DFT results

Within r2SCAN+rVV10, BiCa2Br (R-3m, No. 166) is found to have an enthalpy of formation of -1.48 eV per atom.
NiAs-type BiRh was studied in DFT-HSE06, where its bulk modulus calculated with the HSE06 hybrid functional equals 137 GPa, its HSE06 shear modulus G equals 50 GPa and its E (HSE06) equals 133 GPa.
Within DFT-r2SCAN, D8₈ Mn5Si3 is found to have a net magnetization of 1.75 Bohr magnetons per atom.
Within DFT-r2SCAN, chalcopyrite GaCuS2 is found to have an enthalpy of formation of -0.71 eV per atom.